DFT results

[DFT-r2SCAN] orthorhombic CeY₂Pb₇ intermetallic in Cmmm, no. 65: net spin moment = 0.10 μB per atom
[r2SCAN with spin–orbit coupling] triclinic C₆H₁₈Cl₃InO₃S₃ in P-1, no. 2: valence-band spin splitting Δv = 0.00 meV, α (VB spin splitting) = 0.00 eV Å, magnitude of the conduction-band spin splitting = 0.00 meV, spin-splitting parameter α of the conduction band = 0.00 eV Å